We ran HSE06 on Cd₄SSe₃ (I4̄2m) and found that its computed band gap is 1.6 eV.

We ran PBEsol on CsCoS₂ (Immm) (-3.6% [001] uniaxial strain, lateral dimensions fixed) and found that its lowest optical phonon at the zone centre (negative if imaginary) is 30.83 cm⁻¹.

When CrB-type ScSi (-1% [010] uniaxial strain) is calculated with HISS, the density of states within about 0.2 eV of the Fermi level is 0.386 states/eV per atom, the mean Fermi velocity is 5.925 10⁵ m/s, the energy relative to the unstrained cell is 1.435 meV/atom and the uniaxial stress, positive in tension is -2.632 GPa.

When Al₂NP (P4̄m2) is calculated with PBEsol, the shear modulus (Hill average) is 58.61 GPa, the Young's modulus (Hill average) is 151.9 GPa, the elastic constant C11 is 195.3 GPa, the elastic constant C12 is 80.05 GPa, the elastic constant C13 is 102.4 GPa and the elastic constant C33 is 158.9 GPa.

When Ce₃P₄ (R3̄m) is calculated with PBEsol (remark: doubtful: the gap is so narrow that the bands may be crossed or inverted), the computed smallest direct gap is 0.292 eV.

When BaSrCa₂N₈ (P2) is calculated with r2SCAN, the mean distance from Sr to its 10 nearest neighbours is 2.753 Å and the mean distance from Ba to its 10 nearest neighbours is 2.834 Å.

When BaCaAg₂As₂ (P3̄m1) is calculated with BEEF-vdW, the shear modulus (Hill average) is 26.36 GPa, the Young's modulus (Hill average) is 66.17 GPa, the elastic constant C11 is 103.9 GPa, the elastic constant C12 is 39.69 GPa, the elastic constant C13 is 21.50 GPa and the elastic constant C33 is 57.02 GPa.

When LaAu₄ (I4/mmm) is calculated with PBEsol, the volume is 21 Å³ per atom.

We ran r2SCAN on RbZnBi (P-6m2) and found that its density is 5.486 g/cm³, its mean distance to the nearest neighbour is 3.116 Å, its lattice constant a is 4.684 Å, its lattice constant c is 5.731 Å and its mean distance from the Bi site to its 3 nearest neighbours is 2.705 Å.

When PoAlGaO₄ (I4̄m2) is calculated with r2SCAN, the static dielectric constant is 8.

When In6TeS5 (Cm) is calculated with LDA, the hole mass (harmonic mean over directions) is 0.206 m_e.

When In₂Al₂PAs₃ (P3m1) (under biaxial strain of +2.4% in the (101̄0) plane) is calculated with PET-MAD-S 1.6 (machine-learned potential), the volume is 26 Å³ per atom.

When Mg3CdPt4In4 (P-43m) is calculated with PBEsol, the formation energy is -0.5 eV per atom.

We ran optB88-vdW on Ru₂IrAg (Pmmm) and found that its density of states within about 0.2 eV of the Fermi level is 1.219 states/eV per atom and its mean Fermi velocity is 3.290 10⁵ m/s.

We ran PBEsol on TiVSi₂C₄ (Pm) and found that its bulk modulus is 202 GPa.

We ran mBEEF on Si₅C₃ (R3m) (remark: doubtful: it includes the strain energy of another functional's geometry) and found that its formation energy is 0.2 eV per atom.

We ran LDA on Mg₂LiCuV₂O₈ (Amm2) and found that its mean electronic relative permittivity is 4.734 and its long-wavelength refractive index (mean over directions) is 2.176.

When La₂Sc₃P₄As (Imm2) is calculated with HSE06, the formation energy is -1.6 eV per atom.

When YInCu₂O₄ (R3̄m) (SL with (m, n) = (1, 1)) is calculated with SG4 (remark: doubtful), the hole mass (harmonic mean over directions) is 4.152 m_e.

We ran r2SCAN+SOC on ZrTiZn₂Cu₂In₂ (P4̄m2) and found that its volume is 16 Å³ per atom.

When FrCs₄HBr₄ (I4/m) (+1.5% [100] uniaxial strain) is calculated with HSE06, the computed band gap is 3.8 eV.

When LuOI (P4/nmm) is calculated with LDA, the computed smallest direct gap is 3.276 eV.

We ran PBEsol on MgHgO₂ (Pmmn) and found that its volume is 12 Å³ per atom.

We ran MS-PBEl on LuTi2Co3 (P4/mmm) and found that its density of states within about 0.4 eV of the Fermi level is 0.454 states/eV per atom, its spin polarisation near the Fermi level is 53.26 % and its largest spin moment on one atom is 1.257 μB.

We ran r2SCAN on ScSnIO6 (P312) and found that its volume is 14 Å³ per atom.

We ran r2SCAN+D3(BJ) on Ag₂InGaSeTe₃ (P1) (under 2 GPa) and found that its computed smallest direct gap is 0.729 eV.

We ran mBJ on Be₄SiC₃N₈ (C2) and found that its electron effective mass is 1.31 electron masses.

We ran HSE06+BSE on K₃RbCl₄ (Cmmm) and found that its binding energy of the lowest direct exciton is 1.139 eV, its energy of the lowest bright exciton is 5.186 eV and its refractive index at 589 nm with excitons is 1.702.

When Ta₂IrCo₅ (Amm2) is calculated with PBEsol, the lowest optical phonon at the zone centre (negative if imaginary) is 100.4 cm⁻¹, the electron-phonon coupling constant λ is 0.203 and the electrons' mean free path at 300 K is 8.985 nm.

We ran PBEsol on ZrCuPdAl (F4̄3m) and found that its phonon-limited resistivity at 300 K is 47 μΩ cm.

We ran N12 on AuSbSn (F-43m) (remark: doubtful) and found that its density of states within about 0.2 eV of the Fermi level is 0.348 states/eV per atom.

When GaAl2P2As (I-4m2) (+4.5% biaxial strain in the (001) plane, other dimensions held) is calculated with mBEEF, the computed smallest direct gap is 1.748 eV.